First-principles data

NiAu6Cu5 in Immm, (001) surface, 6.0 Å film by r²SCAN => electronic density of states near the Fermi level (within about 0.2 eV) 0.437 states/eV per atom
RuFeIr4 in Pmmm, (110) surface, 6.5 Å film by TASK => electronic density of states near the Fermi level (within about 0.2 eV) 0.979 states/eV per atom, near-E_F spin polarization -0.19 %, maximum atom-resolved spin moment 3.354 Bohr magnetons